{"formula": "silicon dioxide", "sg": "Cmcm, #63", "case": "-0.5% equibiaxial strain in (100)", "xc": "non-SCC DFTB (tight binding)", "strain energy Es [meV per atom]": 0.246, "mean in-plane stress σ∥ (positive = tensile) [GPa]": -0.428}
{"formula": "Cl6InLiTl2", "sg": "P-3m1, #164", "case": "uniaxial strain ε = +1% along [0001]", "xc": "PBE", "strain energy Es [meV per atom]": 0.114, "σ (uniaxial, tension positive) [GPa]": 0.252}
{"formula": "GeHfO6Zn2", "sg": "R3, #146", "case": "+1.6% equibiaxial strain in (0001)", "xc": "AM05", "strain energy Es [meV per atom]": 6.119, "mean in-plane stress σ∥ (positive = tensile) [GPa]": 6.024}
{"formula": "Ge2N4Si", "sg": "P21/m, #11", "case": "+1.5% equibiaxial strain in (001)", "xc": "PBEsol", "strain energy Es [meV per atom]": 5.964, "mean in-plane stress σ∥ (positive = tensile) [GPa]": 5.525}